DFT results

- Al2Co4Ge3Si (space group Cm, #8): DFT-r2SCAN calculated electronic band gap 0.00 eV
- niobium monosulfide (NbS) (space group P3m1, #156), tin atom occupying a niobium lattice site (Sn(Nb)), substitution level 1/18: DFT-PBEsol substitution energy E_sub 3.58 eV
- spinel manganese gallate: MACE-MPA-0 (machine-learned potential) (remark: not the ground state) bulk modulus B 161 GPa
- Pd2Pt3 (110) surface (space group I4/mmm, #139), film thickness 7.8 Å: EAM (force field) γ_surf 2.06 J/m2